Computed values

| crystal | case | theory | remark | result |
|---|---|---|---|---|
| aqueous equilibrium [Zn(SO4)(H2O)5] + SO4²⁻ ⇌ [Zn(SO4)2(H2O)4]²⁻ + H2O | ligand, in any protonation state: sulfate | PBE0-D3(BJ)/SMD//B3LYP-D4 with no outer waters | the same calculation in ωB97M-V/SMD missed its lab check; the method's mean absolute error on like measurements is 8.8 log units | log10 of the binding constant at 25 °C 7.8 |
| aqueous ligand substitution [AgI(H₂O)] + I⁻ → [AgI₂]⁻ + H₂O | - | DLPNO-CCSD(T)/CBS//B3LYP-D4 plus ωB97M-V/SMD solvation with no outer waters | the same calculation in ωB97M-V/SMD missed its lab check; the method's mean absolute error on like measurements is 9.5 log units | log10 of the binding constant at 25 °C 10.8 |
| [In(H₂O)₆]³⁺(aq) + C₂O₄²⁻(aq) ⇌ [In(C₂O₄)(H₂O)₄]⁺(aq) + 2 H₂O | ligand, in any protonation state: oxalate | r2SCAN-D4/SMD//B3LYP-D4 with no outer waters | the same calculation in ωB97M-V/SMD missed its lab check; the method's mean absolute error on like measurements is 8.8 log units | log10 of the binding constant at 25 °C 20.5 |
| solution-phase equilibrium C₃H₃N₂⁻ + [Hg(H₂O)₆]²⁺ ⇌ [Hg(C₃H₄N₂)(OH)(H₂O)₂]⁺ + 3 H₂O (solvent: water) | ligand, in any protonation state: pyrazole | r2SCAN-D4/SMD//B3LYP-D4 with 12 explicit outer waters | the same calculation in ωB97M-V/SMD missed its lab check; the method's mean absolute error on like measurements is 1.9 log units; a structure keeps a stray imaginary mode | log10 of the binding constant at 25 °C 14.5 |
| aqueous equilibrium [HfF6]²⁻ + F⁻ ⇌ [HfF7]³⁻ | - | ωB97M-V/SMD//B3LYP-D4 with no outer waters | this method missed its lab check; the method's mean absolute error on like measurements is 8.1 log units | log10 of the binding constant at 25 °C -2.5; standard Gibbs energy of reaction at 25 °C 14.5 kJ/mol |
| reaction of [Al(H₂O)₆]³⁺ with H₂NSO₃⁻ in water to give [Al(H₂NSO₃)(H₂O)₅]²⁺ and H₂O | ligand, in any protonation state: sulfamate | ωB97M-V/C-PCM//B3LYP-D4 with no outer waters | the same calculation in ωB97M-V/SMD missed its lab check | log10 of the binding constant at 25 °C 10.8 |
| complex formation equilibrium [Bi(H₂O)₈]³⁺ + C₂H₈N₂ ⇄ [Bi(C₂H₈N₂)(H₂O)₅]³⁺ + 3 H₂O in aqueous medium | ligand, in any protonation state: ethylenediamine | LC-ωPBE-D3(BJ)/SMD//B3LYP-D4 with no outer waters | the same calculation in ωB97M-V/SMD missed its lab check; the method's mean absolute error on like measurements is 8.8 log units | log10 of the binding constant at 25 °C 16.5 |
| aqueous binding of C₂H₆O₇P₂²⁻ to [Ca(H₂O)₉]²⁺ yielding [Ca(C₂H₆O₇P₂)(H₂O)₅] + 4 H₂O | ligand, in any protonation state: 1-hydroxyethane-1,1-diphosphonate | LC-ωPBE-D3(BJ)/SMD//B3LYP-D4 with no outer waters | the same calculation in ωB97M-V/SMD missed its lab check; the method's mean absolute error on like measurements is 8.8 log units | log10 of the binding constant at 25 °C 17.3 |
| formation of [Ni(NH₃)₂(H₂O)₄]²⁺ from [Ni(NH₃)(H₂O)₅]²⁺ and NH₃ in aqueous solution with release of H₂O | - | ωB97M-V/SMD//B3LYP-D4 with no outer waters | this method missed its lab check; the method's mean absolute error on like measurements is 8.1 log units | log10 of the binding constant at 25 °C 5.0; standard Gibbs energy of reaction at 25 °C -28.8 kJ/mol |
| reaction [Ru(H₂O)₆]³⁺ + CO₃²⁻ ⇌ [Ru(HCO₃)(OH)(H₂O)₄]⁺ + H₂O in aqueous solution | ligand, in any protonation state: carbonate | LC-ωPBE-D3(BJ)/SMD//B3LYP-D4 with no outer waters | the same calculation in ωB97M-V/SMD missed its lab check; the method's mean absolute error on like measurements is 8.8 log units | log10 of the binding constant at 25 °C 33.5 |
| the aqueous equilibrium [Pd(H2O)4]²⁺ + NH3 ⇌ [Pd(NH3)(H2O)3]²⁺ + H2O | - | r2SCAN-D4/SMD//B3LYP-D4 with no outer waters | the same calculation in ωB97M-V/SMD missed its lab check; the method's mean absolute error on like measurements is 8.8 log units | log10 of the binding constant at 25 °C 15.7 |
| aqueous binding of C₂H₆O₇P₂²⁻ to [Fe(H₂O)₆]²⁺ yielding [Fe(C₂H₆O₇P₂)(H₂O)₄] + 2 H₂O | ligand, in any protonation state: 1-hydroxyethane-1,1-diphosphonate | ωB97M-V/C-PCM//B3LYP-D4 with no outer waters | the same calculation in ωB97M-V/SMD missed its lab check | log10 of the binding constant at 25 °C 22.2 |
| reaction [In(H₂O)₆]³⁺ + CH₄N₂S ⇌ [In(CH₄N₂S)(H₂O)₅]³⁺ + H₂O in aqueous solution | ligand, in any protonation state: thiourea | r2SCAN-D4/SMD//B3LYP-D4 with no outer waters | the same calculation in ωB97M-V/SMD missed its lab check; the method's mean absolute error on like measurements is 8.8 log units | log10 of the binding constant at 25 °C 2.2 |
| formation of [Pd(C₂H₃N₃)(H₂O)₃]²⁺ from [Pd(H₂O)₄]²⁺ and C₂H₃N₃ in aqueous solution with release of H₂O | ligand, in any protonation state: 1,2,4-triazole | DLPNO-CCSD(T)/CBS//B3LYP-D4 plus ωB97M-V/SMD solvation with no outer waters | the same calculation in ωB97M-V/SMD missed its lab check; the method's mean absolute error on like measurements is 9.5 log units | log10 of the binding constant at 25 °C 11.2 |
| reaction of [In(H₂O)₆]³⁺ with C₂F₃O₂⁻ in water to give [In(C₂F₃O₂)(H₂O)₅]²⁺ and H₂O | ligand, in any protonation state: trifluoroacetate | ωB97M-V/SMD//B3LYP-D4 with 12 explicit outer waters | this method missed its lab check; the method's mean absolute error on like measurements is 1.8 log units | log10 of the binding constant at 25 °C 1.8; standard Gibbs energy of reaction at 25 °C -10.5 kJ/mol |
| reaction [AuBr₂(H₂O)₂]⁺ + Br⁻ ⇌ [AuBr₃(H₂O)] + H₂O in aqueous solution | - | ωB97M-V/SMD//B3LYP-D4 with 12 explicit outer waters | this method missed its lab check; the method's mean absolute error on like measurements is 1.8 log units | log10 of the binding constant at 25 °C 5.9; standard Gibbs energy of reaction at 25 °C -33.9 kJ/mol |